At the PBE0-D3(BJ) on r2SCAN+rVV10 geometries level, the reaction Si-O + HCl → Si-Cl + H-O of one molecule with one Si-O bond in amorphous SiOCN with 11% H (modelled as Si40O40N18C10H14) (at one 1.63 Å bond picked for a low transition state and for a low product, with the attacked Si bonded to 4 O, and the leaving O to 2 Si at an angle of 144° to the bond) (remark: the glass is a bond-switching model) shows a calculated Γ-point band gap of the cell before the molecule is introduced of 6.46 eV, a calculated Eg(Γ) of the cell in the reactant complex of 6.46 eV, a calculated zone-centre energy gap of the cell at the reaction's saddle point of 6.46 eV and a calculated band gap Eg of the simulation cell (Γ point, product) of 6.45 eV.
At the HSE06 ΔSCF on r2SCAN+rVV10 geometries level, a surface Ga atom (bonded to 4 N, and to Al of the adsorbate; 1.1 Å below the adsorbate-free surface's top heavy atom) beside reacted AlCl3 (split into AlCl2 (on Ga and N) and Cl (on Ga)) on bare, unpassivated (10-10) GaN (θ = 1.01 nm⁻²) (remark: its lab check passed, but had no case like this; other products may be lower) shows a Ga 2p3/2 binding energy shift relative to the substrate peak of 0.24 eV.
According to r2SCAN+rVV10, the reaction Fe* + F* + HCl(g) → FeCl* + HF(g) at a top Fe atom (originally bonded to 5 F) on FeF3(01-12) at its fivefold site (1.33 nm² cell) (remark: not checked against measurements; a state may be metastable) has a reaction energy of the ligand's uptake of -0.09 eV.
At the HSE06 ΔSCF on r2SCAN+rVV10 geometries level, a Cl atom (bonded to In of the surface) of reacted HCl (split into Cl (on In) and H (on O)) on fluorinated bixbyite In2O3(111), with 3.4 bridging F per nm² (coverage 0.56 per nm²) (remark: not checked against measurements; other products may be lower) shows a Cl 2p3/2 binding energy shift relative to Cl bonded to H in gas-phase HCl of -3.47 eV.